Relaxed structures from a DFT study of these cases:
- an O vacancy with added Cl near the interface of amorphous SiO2 on β-Ga2O3(-201)
- an O vacancy near the interface of amorphous SiO2 on β-Ga2O3(-201)

They can include metastable forms and reference structures, such as a clean host or a free molecule. Learned potentials proposed many of the starting structures, and made any amorphous part.

A periodic cell (ClGa60O155Si33, net moment 1 μB), relaxed in r2SCAN:
249
Lattice="10.5862 0 0 0.3246 10.5813 0 0 0 27.0751" pbc="T T T"
Ga 7.986 0.604 0.345
Ga 4.091 6.823 0.349
Ga 10.263 2.908 0.612
Ga 1.766 4.766 0.685
O 9.768 1.129 0.81
O 3.507 5.162 0.897
O 5.823 7.182 0.891
O 8.045 9.404 0.85
O 8.984 6.588 1.043
O 2.043 0.369 1.209
O 1.406 3.052 1.152
O 10.768 8.917 1.227
Ga 6.372 8.854 1.281
O 6.926 1.659 1.362
O 4.1 2.389 1.449
O 6.291 4.491 1.432
O 3.011 8.017 1.35
O 9.061 3.894 1.521
O 5.116 10.119 1.45
O 0.813 6.009 1.626
Ga 4.565 4.084 2.212
Ga 9.033 8.457 2.221
Ga 0.141 0.096 2.254
Ga 5.305 1.216 2.289
Ga 7.441 3.248 2.257
Ga 6.585 6.116 2.31
Ga 2.47 2.101 2.404
Ga 1.455 7.562 2.409
Ga 3.518 9.618 2.377
Ga 9.688 5.476 2.516
O 7.208 8.007 2.94
O 9.512 10.059 3.22
O 0.785 1.521 3.311
O 1.704 9.324 3.292
O 3.492 0.739 3.421
O 5.781 2.878 3.416
O 2.995 3.663 3.415
O 7.959 5.328 3.421
O 5.087 5.68 3.375
O 10.06 7.302 3.381
O 6.352 0.106 3.578
O 8.524 2.289 3.604
O 4.539 8.545 3.625
O 10.717 4.387 3.69
O 2.316 6.532 3.741
Ga 8.02 0.613 4.12
Ga 10.217 2.691 4.165
Ga 1.843 4.816 4.202
Ga 4.04 6.883 4.22
Ga 6.2 9.047 4.215
Ga 5.582 3.091 5.218
Ga 9.927 7.331 5.244
Ga 1.528 9.437 5.178
Ga 3.407 0.942 5.262
Ga 7.764 5.232 5.261
O 5.083 1.422 5.84
O 7.265 3.564 5.835
O 1.016 7.787 5.82
O 3.199 9.85 5.81
O 9.451 5.664 5.864
O 8.71 8.52 5.937
O 0.035 0.046 5.961
O 7.869 0.726 6
O 2.242 2.146 6.024
O 10.071 2.824 6.032
O 4.429 4.267 6.035
O 6.567 6.428 5.975
O 6.005 9.182 6.035
O 1.655 4.926 6.057
O 3.834 7.048 6.059
Ga 0.685 1.564 7.023
Ga 8.289 2.465 7.026
Ga 2.881 3.67 7.048
Ga 5.042 5.804 7.045
Ga 2.064 6.683 7.022
Ga 7.188 7.933 7.043
Ga 9.377 10.047 6.974
Ga 6.085 0.367 7.074
Ga 10.492 4.555 7.067
Ga 4.217 8.812 7.061
O 9.485 1.215 8.029
O 3.254 5.421 8.033
O 5.436 7.574 8.034
O 7.612 9.676 8.025
O 6.77 1.878 8.144
O 1.091 3.31 8.09
O 8.937 3.951 8.14
O 0.535 6.09 8.109
O 2.673 8.202 8.086
O 4.844 10.358 8.071
O 10.38 8.968 8.221
O 1.677 0.504 8.288
O 3.897 2.626 8.332
O 6.074 4.75 8.299
O 8.226 6.83 8.259
Ga 9.917 7.288 8.786
Ga 1.49 9.404 8.806
Ga 3.365 0.948 8.919
Ga 5.579 3.078 8.901
Ga 7.765 5.16 8.874
Ga 3.04 5.557 9.849
Ga 9.297 1.371 9.86
Ga 0.937 3.417 9.947
Ga 5.227 7.753 9.873
Ga 7.432 9.789 9.877
O 4.722 6.054 10.354
O 6.957 8.088 10.382
O 9.111 10.291 10.413
O 2.595 3.915 10.547
O 0.344 1.808 10.579
O 4.136 8.977 10.629
O 5.919 0.31 10.71
O 3.103 1.175 10.733
O 2.011 6.791 10.743
O 9.769 7.341 10.662
O 1.268 9.451 10.654
O 5.574 3.269 10.792
O 10.328 4.629 10.764
O 7.619 5.21 10.781
O 8.248 2.319 11.257
Ga 5.609 5.043 11.62
Ga 0.437 6.228 11.579
Ga 7.91 7.055 11.64
Ga 10.183 9.203 11.597
Ga 2.637 8.437 11.675
Ga 6.386 1.725 11.809
Ga 8.867 4.162 11.848
Ga 1.451 0.733 11.861
Ga 3.53 2.798 11.91
Ga 4.621 10.437 11.926
O 8.622 8.652 12.462
O 6.271 6.505 12.571
O 10.364 0.176 12.658
O 4.751 1.575 12.697
O 4.104 4.479 12.738
O 2.899 10.041 12.659
O 0.72 7.876 12.808
Ga 9.095 1.422 12.885
O 1.932 2.323 12.876
O 1.262 5.156 12.898
O 3.607 7.374 12.94
O 8.874 5.936 13.005
O 5.678 9.375 13.177
O 7.46 0.746 13.334
O 9.674 3.133 13.292
Ga 2.93 5.769 13.261
Cl 6.732 3.668 13.53
Ga 7.458 9.512 13.556
Ga 0.847 3.527 13.71
Ga 5.327 7.642 13.713
Si 0.664 7.849 14.446
Si 8.473 6.612 14.495
O 7.386 7.826 14.542
O 1.756 6.724 14.962
O 9.854 7.277 15.037
O 0.997 9.326 14.989
O 0.942 4.129 15.424
O 4.803 7.233 15.399
O 7.976 5.362 15.48
Si 7.112 4.007 15.579
O 9.358 0.376 15.727
O 7.797 2.589 15.888
Si 1.583 5.464 16.033
Si 0.611 10.405 16.126
O 5.649 4.154 16.208
O 1.27 1.116 16.287
O 3.168 5.218 16.279
Si 8.231 1.183 16.589
O 3.4 2.731 16.626
Si 4.865 7.969 16.794
Si 4.169 4.119 16.897
O 3.914 9.309 16.918
O 6.935 0.291 16.969
O 6.399 8.423 17.162
O 0.722 6.001 17.273
Si 2.187 1.944 17.362
O 0.642 9.558 17.488
O 9.006 1.594 17.936
O 4.307 7.065 18.039
Si 6.784 9.713 18.045
O 8.179 4.114 18.241
O 2.99 0.958 18.333
O 1.308 2.907 18.335
Si 3.836 10.029 18.382
O 4.398 4.475 18.466
Si 10.735 6.272 18.757
O 9.118 6.426 18.827
O 6.481 6.07 18.925
O 5.405 10.065 18.877
Si 8.528 2.709 18.989
Si 4.871 5.937 19.032
Si 1.049 9.178 19.006
O 8.035 9.44 19.043
Si 7.913 5.423 19.198
O 0.757 7.633 19.319
O 2.644 9.334 19.258
O 7.111 2.251 19.629
O 0.623 5.054 19.691
Si 0.706 3.446 19.751
O 10.583 10.076 19.878
O 9.792 2.862 19.979
Si 9.028 9.765 20.291
O 4.33 6.151 20.529
O 7.922 4.889 20.719
O 1.574 3.074 21.037
O 8.078 0.425 21.103
Si 6.934 1.554 21.091
O 5.448 0.946 21.236
O 9.129 8.525 21.326
O 3.297 10.349 21.754
Si 7.289 4.322 22.106
Si 4.409 5.665 22.08
Si 4.163 0.822 22.213
O 7.299 2.7 22.171
O 5.737 4.749 22.228
O 3.575 2.298 22.422
Si 2.378 3.363 22.409
O 3.061 4.826 22.43
O 0.903 8.812 22.574
Si 9.842 8.648 22.784
Si 2.175 9.808 22.86
O 4.54 6.931 23.067
O 8.248 4.912 23.247
O 1.197 0.601 23.371
O 9.251 10 23.472
O 4.735 0.357 23.647
O 9.356 7.332 23.591
O 1.385 3.146 23.699
O 3.108 9.204 24.028
Si 8.289 6.237 24.177
O 6.773 6.726 24.307
Si 0.848 1.778 24.395
Si 5.241 7.174 24.534
O 9.845 1.639 24.67
Si 4.422 9.908 24.701
Si 8.96 0.256 24.856
O 5.465 8.733 24.975
O 7.636 0.709 25.627
O 8.739 5.81 25.644
O 4.293 6.527 25.645
O 1.535 1.532 25.858
O 9.935 9.731 25.869
O 3.697 0.103 26.061
O 0.259 7.263 26.274
O 1.808 9.444 26.291
Si 2.205 0.268 26.651
O 0.159 4.646 26.675
Si 0.386 8.817 26.657
Si 9.837 6.067 26.778

A periodic cell (ClGa60O155Si33, charge +1), relaxed in r2SCAN:
249
Lattice="10.5862 0 0 0.3246 10.5813 0 0 0 27.0751" pbc="T T T"
Ga 7.984 0.606 0.348
Ga 4.085 6.826 0.347
Ga 10.261 2.909 0.615
Ga 1.759 4.771 0.692
O 9.764 1.133 0.829
O 3.5 5.17 0.914
O 5.814 7.183 0.907
O 8.042 9.409 0.871
O 8.975 6.58 1.051
O 2.038 0.368 1.224
O 1.401 3.058 1.17
O 10.76 8.915 1.246
Ga 6.368 8.854 1.279
O 6.93 1.654 1.384
O 6.288 4.494 1.448
O 3.011 8.017 1.369
O 4.098 2.392 1.465
O 9.063 3.885 1.544
O 5.117 10.121 1.474
O 0.817 6.001 1.662
Ga 4.558 4.09 2.22
Ga 9.027 8.463 2.236
Ga 0.137 0.1 2.261
Ga 5.305 1.22 2.298
Ga 7.438 3.248 2.266
Ga 6.58 6.12 2.321
Ga 2.465 2.103 2.413
Ga 1.453 7.567 2.416
Ga 3.511 9.623 2.384
Ga 9.686 5.475 2.519
O 7.2 8.013 2.957
O 9.511 10.063 3.243
O 0.78 1.52 3.332
O 1.697 9.327 3.309
O 3.485 0.743 3.437
O 5.779 2.882 3.43
O 2.991 3.665 3.434
O 7.957 5.335 3.434
O 5.086 5.683 3.396
O 10.047 7.305 3.396
O 6.344 0.119 3.607
O 8.514 2.299 3.633
O 4.524 8.555 3.648
O 10.704 4.396 3.72
O 2.304 6.545 3.768
Ga 8.015 0.619 4.129
Ga 10.213 2.696 4.171
Ga 1.836 4.824 4.203
Ga 4.033 6.887 4.224
Ga 6.188 9.055 4.217
Ga 5.582 3.093 5.227
Ga 1.526 9.438 5.186
Ga 3.407 0.945 5.271
Ga 7.764 5.232 5.266
Ga 9.925 7.329 5.252
O 1.008 7.794 5.841
O 3.192 9.858 5.83
O 5.079 1.429 5.861
O 7.261 3.57 5.857
O 9.445 5.668 5.887
O 0.036 0.045 5.986
O 7.87 0.728 6.018
O 2.245 2.147 6.046
O 10.071 2.823 6.048
O 6.571 6.425 5.994
O 8.713 8.518 5.958
O 6.005 9.181 6.043
O 4.433 4.266 6.054
O 1.656 4.927 6.068
O 3.835 7.049 6.071
Ga 0.685 1.567 7.034
Ga 8.287 2.468 7.035
Ga 2.066 6.683 7.026
Ga 7.187 7.934 7.05
Ga 9.375 10.046 6.984
Ga 6.085 0.37 7.082
Ga 2.883 3.674 7.055
Ga 10.494 4.555 7.072
Ga 5.042 5.807 7.052
Ga 4.218 8.812 7.065
O 9.479 1.223 8.05
O 3.254 5.423 8.045
O 5.436 7.575 8.045
O 7.609 9.68 8.036
O 1.09 3.314 8.105
O 0.534 6.089 8.117
O 2.673 8.203 8.092
O 4.844 10.36 8.081
O 6.769 1.884 8.162
O 8.937 3.95 8.157
O 10.375 8.974 8.238
O 1.672 0.51 8.303
O 3.896 2.63 8.347
O 6.074 4.755 8.313
O 8.224 6.835 8.274
Ga 9.92 7.288 8.788
Ga 1.491 9.404 8.806
Ga 3.365 0.95 8.923
Ga 5.576 3.084 8.908
Ga 7.765 5.163 8.875
Ga 9.309 1.358 9.872
Ga 3.047 5.562 9.86
Ga 5.231 7.749 9.882
Ga 7.429 9.79 9.884
Ga 0.948 3.419 9.958
O 4.729 6.05 10.366
O 6.959 8.091 10.392
O 9.108 10.289 10.422
O 0.345 1.815 10.583
O 2.603 3.918 10.555
O 4.141 8.979 10.628
O 5.923 0.322 10.708
O 3.104 1.178 10.736
O 2.004 6.801 10.721
O 9.776 7.335 10.662
O 1.272 9.456 10.654
O 5.576 3.276 10.799
O 10.335 4.625 10.771
O 7.633 5.207 10.777
O 8.256 2.318 11.237
Ga 5.596 5.042 11.646
Ga 0.45 6.226 11.582
Ga 7.92 7.05 11.635
Ga 10.192 9.197 11.596
Ga 2.643 8.43 11.673
Ga 6.388 1.731 11.814
Ga 8.868 4.165 11.848
Ga 1.458 0.728 11.861
Ga 3.528 2.805 11.926
Ga 4.623 10.439 11.927
O 8.635 8.646 12.459
O 6.285 6.502 12.572
O 10.369 0.176 12.651
O 4.752 1.578 12.697
O 2.904 10.036 12.657
O 4.097 4.484 12.766
O 0.731 7.87 12.8
Ga 9.101 1.419 12.882
O 1.929 2.319 12.874
O 1.283 5.147 12.886
O 3.622 7.363 12.92
O 8.891 5.929 12.992
O 5.691 9.376 13.165
O 7.466 0.741 13.31
O 9.68 3.128 13.272
Ga 2.931 5.781 13.324
Cl 6.768 3.666 13.487
Ga 7.468 9.505 13.547
Ga 0.849 3.527 13.705
Ga 5.336 7.645 13.708
Si 0.673 7.843 14.44
Si 8.483 6.603 14.487
O 7.402 7.826 14.531
O 1.772 6.708 14.938
O 9.869 7.256 15.027
O 1.001 9.318 14.981
O 0.92 4.132 15.412
O 4.801 7.23 15.383
O 7.976 5.35 15.458
Si 7.123 3.99 15.578
O 9.355 0.36 15.705
O 7.801 2.566 15.849
Si 1.587 5.452 16.028
Si 0.608 10.395 16.123
O 5.647 4.127 16.165
O 3.179 5.191 16.212
O 1.262 1.109 16.28
Si 8.228 1.164 16.575
O 3.39 2.715 16.609
Si 4.859 7.963 16.785
O 6.932 0.272 16.949
Si 4.17 4.097 16.869
O 3.908 9.301 16.906
O 6.394 8.411 17.15
O 0.75 6.006 17.268
Si 2.181 1.932 17.36
O 0.633 9.544 17.48
O 9 1.587 17.915
O 4.291 7.049 18.014
Si 6.781 9.7 18.038
O 8.143 4.095 18.21
O 2.987 0.947 18.327
O 1.304 2.899 18.328
O 4.393 4.467 18.431
Si 3.831 10.017 18.374
Si 10.733 6.263 18.749
O 9.113 6.398 18.789
O 6.471 6.065 18.899
O 5.4 10.052 18.865
Si 8.509 2.697 18.973
Si 4.861 5.927 19.015
Si 1.04 9.171 19.003
O 8.033 9.434 19.035
Si 7.9 5.409 19.173
O 2.637 9.321 19.247
O 0.739 7.628 19.316
O 7.098 2.228 19.615
Si 0.694 3.437 19.744
O 0.623 5.046 19.678
O 10.576 10.072 19.87
O 9.775 2.863 19.955
Si 9.022 9.759 20.289
O 4.319 6.137 20.51
O 7.91 4.877 20.692
O 1.547 3.063 21.038
O 8.074 0.418 21.101
Si 6.925 1.542 21.085
O 5.442 0.926 21.24
O 9.123 8.521 21.327
O 3.288 10.334 21.76
Si 7.28 4.318 22.087
Si 4.397 5.656 22.067
Si 4.153 0.812 22.213
O 7.291 2.697 22.155
O 5.729 4.747 22.211
O 3.565 2.291 22.401
Si 2.367 3.354 22.402
O 3.049 4.818 22.415
O 0.893 8.805 22.579
Si 9.832 8.645 22.787
Si 2.167 9.798 22.867
O 4.524 6.919 23.061
O 8.24 4.915 23.225
O 1.191 0.59 23.385
O 9.247 9.998 23.482
O 9.34 7.333 23.599
O 4.712 0.363 23.658
O 1.387 3.138 23.704
O 3.095 9.194 24.041
Si 8.273 6.231 24.167
O 6.755 6.708 24.311
Si 0.847 1.773 24.402
Si 5.226 7.168 24.526
O 9.845 1.637 24.687
Si 4.411 9.902 24.706
Si 8.954 0.256 24.862
O 5.458 8.727 24.969
O 7.631 0.713 25.636
O 8.726 5.798 25.636
O 4.277 6.531 25.648
O 1.531 1.529 25.871
O 9.919 9.732 25.889
O 3.692 0.084 26.079
O 0.245 7.26 26.293
O 1.796 9.439 26.312
Si 2.198 0.263 26.659
O 0.146 4.648 26.694
Si 0.372 8.815 26.669
Si 9.814 6.064 26.772

A periodic cell (ClGa60O155Si33, charge +1), relaxed in r2SCAN:
249
Lattice="10.5862 0 0 0.3246 10.5813 0 0 0 27.0751" pbc="T T T"
Ga 7.997 0.594 0.362
Ga 4.092 6.833 0.382
Ga 10.276 2.89 0.618
Ga 1.775 4.758 0.692
O 9.784 1.111 0.822
O 3.519 5.156 0.897
O 5.832 7.173 0.917
O 8.055 9.392 0.865
O 8.987 6.546 1.018
O 2.05 0.352 1.231
O 1.419 3.04 1.156
O 10.766 8.901 1.238
Ga 6.383 8.845 1.307
O 6.938 1.639 1.388
O 6.302 4.475 1.448
O 3.016 8.013 1.389
O 4.109 2.375 1.469
O 9.073 3.864 1.535
O 5.127 10.107 1.485
O 0.835 5.987 1.66
Ga 4.571 4.074 2.22
Ga 9.043 8.459 2.239
Ga 0.156 0.086 2.265
Ga 5.316 1.204 2.311
Ga 7.451 3.232 2.272
Ga 6.596 6.101 2.323
Ga 2.477 2.091 2.418
Ga 1.457 7.553 2.429
Ga 3.526 9.61 2.406
Ga 9.698 5.457 2.501
O 7.223 7.998 2.961
O 9.528 10.052 3.238
O 0.792 1.513 3.326
O 1.706 9.315 3.318
O 3.495 0.728 3.446
O 5.792 2.863 3.431
O 2.998 3.658 3.424
O 7.975 5.318 3.431
O 5.095 5.669 3.386
O 10.062 7.29 3.386
O 6.365 0.093 3.607
O 8.531 2.278 3.628
O 10.714 4.379 3.709
O 4.55 8.536 3.652
O 2.319 6.53 3.77
Ga 8.034 0.601 4.137
Ga 10.226 2.681 4.179
Ga 1.842 4.811 4.201
Ga 4.048 6.871 4.228
Ga 6.213 9.034 4.234
Ga 5.606 3.063 5.232
Ga 9.937 7.311 5.25
Ga 1.54 9.42 5.2
Ga 3.421 0.915 5.285
Ga 7.789 5.209 5.269
O 7.287 3.544 5.849
O 1.025 7.768 5.836
O 3.212 9.824 5.84
O 5.098 1.397 5.857
O 9.472 5.646 5.884
O 0.05 0.026 5.988
O 7.893 0.701 6.018
O 2.25 2.119 6.041
O 4.452 4.243 6.039
O 6.594 6.41 5.983
O 8.725 8.499 5.952
O 10.085 2.801 6.051
O 1.667 4.905 6.066
O 3.855 7.026 6.072
O 6.024 9.156 6.056
Ga 0.693 1.545 7.05
Ga 8.309 2.444 7.044
Ga 2.896 3.645 7.037
Ga 5.073 5.782 7.04
Ga 2.081 6.659 7.02
Ga 9.391 10.022 6.995
Ga 6.106 0.337 7.086
Ga 10.509 4.534 7.087
Ga 7.21 7.909 7.065
Ga 4.239 8.782 7.086
O 3.279 5.394 8.019
O 7.632 9.653 8.046
O 9.5 1.198 8.063
O 6.787 1.851 8.133
O 1.096 3.294 8.112
O 0.57 6.064 8.144
O 5.456 7.541 8.055
O 2.695 8.155 8.111
O 4.862 10.336 8.087
O 8.953 3.934 8.156
O 10.407 8.933 8.217
O 1.694 0.47 8.296
O 3.907 2.606 8.319
O 6.102 4.726 8.294
O 8.256 6.801 8.265
Ga 9.94 7.263 8.803
Ga 1.512 9.369 8.809
Ga 3.379 0.932 8.918
Ga 5.597 3.047 8.873
Ga 7.784 5.14 8.894
Ga 3.102 5.484 9.817
Ga 9.357 1.299 9.901
Ga 5.26 7.693 9.908
Ga 7.468 9.755 9.909
Ga 0.926 3.409 9.975
O 4.765 5.986 10.381
O 6.996 8.044 10.373
O 9.176 10.207 10.39
O 2.599 3.878 10.543
O 0.415 1.757 10.558
O 4.177 8.936 10.647
O 1.308 9.324 10.648
O 3.156 1.148 10.729
O 5.602 3.197 10.731
O 9.808 7.297 10.675
O 6.001 0.288 10.774
O 10.308 4.568 10.839
O 7.655 5.189 10.787
O 2.12 6.592 10.96
O 8.329 2.238 11.25
Ga 5.73 4.947 11.638
Ga 10.224 9.155 11.62
Ga 0.368 6.179 11.676
Ga 7.913 7.032 11.676
Ga 2.677 8.453 11.723
Ga 1.497 0.754 11.891
Ga 6.44 1.752 11.866
Ga 3.596 2.748 11.886
Ga 8.833 4.092 11.948
Ga 4.686 10.415 11.935
O 8.631 8.634 12.455
O 10.409 0.151 12.627
O 6.276 6.501 12.556
O 4.791 1.545 12.713
O 4.156 4.426 12.651
Ga 2.94 5.747 12.732
O 2.94 10.06 12.662
O 0.727 7.876 12.832
Ga 9.138 1.377 12.946
O 1.988 2.328 12.873
O 1.245 5.16 12.987
O 3.602 7.377 12.988
O 8.923 5.934 13.053
O 5.694 9.337 13.192
O 9.763 3.063 13.328
Cl 6.892 3.67 13.347
O 7.51 0.702 13.393
Ga 7.468 9.474 13.566
Ga 5.325 7.596 13.73
Ga 0.921 3.508 13.766
Si 8.514 6.615 14.549
Si 0.696 7.889 14.482
O 7.394 7.797 14.555
O 1.762 6.82 15.049
O 1.019 9.4 14.962
O 9.861 7.355 15.063
O 4.817 7.262 15.426
O 1.042 4.131 15.461
O 8.065 5.39 15.598
O 9.406 0.473 15.677
O 7.806 2.655 15.902
Si 1.656 5.513 16.016
Si 0.66 10.492 16.085
O 1.312 1.212 16.249
Si 7.338 4.145 16.308
O 3.224 5.278 16.336
O 5.739 4.243 16.355
Si 8.242 1.216 16.535
O 3.477 2.788 16.697
Si 4.844 8.04 16.786
O 6.961 0.311 16.919
O 3.915 9.397 16.89
Si 4.217 4.194 16.963
O 6.386 8.47 17.165
O 0.74 5.972 17.266
Si 2.208 2.025 17.36
O 0.655 9.68 17.465
O 8.98 1.637 17.915
O 7.912 4.156 18.016
Si 6.782 9.767 18.023
O 4.252 7.177 18.051
O 1.31 2.98 18.332
O 2.938 1.004 18.355
Si 3.827 10.09 18.365
O 4.402 4.569 18.544
Si 10.773 6.306 18.723
O 9.132 6.328 18.753
O 5.405 10.153 18.845
Si 8.442 2.745 18.923
O 6.441 6.23 18.885
Si 4.816 6.064 19.05
Si 1.046 9.258 18.972
O 8.035 9.498 19.025
Si 7.825 5.518 19.141
O 0.667 7.724 19.249
O 2.644 9.356 19.232
O 7.047 2.311 19.591
Si 0.695 3.558 19.72
O 0.727 5.168 19.722
O 9.7 3.141 19.81
O 10.592 10.153 19.86
Si 9.039 9.832 20.265
O 7.804 4.837 20.577
O 4.314 6.29 20.551
O 8.109 0.524 21.044
Si 6.91 1.59 21.068
O 1.407 3.094 21.069
O 5.457 0.93 21.249
O 9.117 8.6 21.309
O 3.293 10.349 21.741
Si 7.23 4.363 22.044
O 7.268 2.748 22.135
Si 4.357 5.71 22.071
Si 4.132 0.854 22.187
O 5.686 4.785 22.178
O 3.541 2.341 22.259
Si 2.329 3.385 22.372
O 3.007 4.854 22.359
O 0.888 8.839 22.566
Si 9.826 8.709 22.774
Si 2.167 9.827 22.854
O 8.232 5.018 23.103
O 4.5 6.936 23.095
O 1.194 0.629 23.351
O 9.255 10.07 23.461
O 9.31 7.404 23.581
O 4.639 0.48 23.671
O 1.43 3.153 23.725
O 3.094 9.234 24.032
Si 8.271 6.27 24.138
O 6.746 6.698 24.342
Si 0.881 1.784 24.412
Si 5.231 7.214 24.536
O 9.881 1.658 24.718
Si 4.415 9.944 24.689
Si 8.98 0.279 24.873
O 5.505 8.79 24.863
O 7.658 0.728 25.648
O 8.776 5.769 25.566
O 4.273 6.633 25.672
O 1.584 1.508 25.861
O 9.941 9.717 25.857
O 3.72 0.048 26.105
O 0.255 7.248 26.275
O 1.81 9.425 26.316
Si 2.222 0.239 26.672
O 0.164 4.631 26.686
Si 9.828 6.043 26.742
Si 0.382 8.802 26.662
